DFT results

TiSnSe [P4/nmm] by r²SCAN → titanium electric field gradient (Vzz) -5.06 ×10²¹ V/m², asymmetry parameter η of the Ti EFG tensor 0.00, Ti NQCC (absolute value) 30.2 MHz, highest Ti NQR frequency 6.48 MHz, tin electric field gradient (Vzz) -12.8 ×10²¹ V/m², asymmetry parameter η of the Sn EFG tensor 0.00
Cs2H2SiP4O14 [P-1] by r²SCAN → B/G 2.10, longitudinal acoustic velocity 3.56 km/s, vt 1.92 km/s, average sound speed v_avg 2.15 km/s, Debye temp. 262 K, minimum lattice contribution to the thermal conductivity 0.69 W m-1 K-1
La7SbS5 [Cmcm] by r2SCAN+rVV10 → avg. Bader vol. (La) 24.9 Å^3, avg. Bader vol. (Sb) 43.5 Å^3, avg. Bader vol. (S) 27.9 Å^3
Ba5Nb3O3F20 [P6_3/m] by r²SCAN → electron effective mass along [001] 1.2 m₀